Computed values

When CaO6SnTe (P312, trigonal) is calculated with HSE06 hybrid DFT, the theoretical lowest direct bandgap is 4.94 eV, the mass density is 5.24 g cm⁻³ and the formation energy with respect to competing phases is -22 meV atom⁻¹.
When calcium ferrite-type CaAl2O4 (Pnma, orthorhombic) is calculated with HSE06 hybrid DFT, the theoretical lowest direct bandgap is 6.76 eV.
We ran HSE06 hybrid DFT on pyrochlore Bi2Sn2O7 (Fd-3m) and found that its theoretical lowest direct bandgap is 4.22 eV, its theoretical SOC-corrected band gap is 3.37 eV, its mass density is 8.56 g cm⁻³ and its formation energy with respect to competing phases is 30 meV atom⁻¹. As measured, Bi2Sn2O7 (phase not stated) has an optical gap of 2.75 eV (Tauc plot, hydrothermal powder, UV-vis diffuse reflectance).
When rhombohedral Bi2Te3 (R-3m) is calculated with HSE06 hybrid DFT, the theoretical lowest direct bandgap is 0.87 eV. Experimentally, Bi2Te3 (R-3m) has a smallest direct gap of 0.18 eV.